{"formula": "Ta(NMe2)5 adsorbed on bare GaN(10-10)", "case": "coverage 0.55 per nm², reacted: split into TaC8H24N4 (on Ga and N) and C2H6N (on Ga), 1 Ta-N bond opened", "xc": "rev-vdW-DF2//r2SCAN+rVV10", "remark": "not checked against measurements; other products may be lower", "reactive adsorption energy E_ads vs. gas-phase adsorbate (more negative = stronger binding) [eV]": -2.06}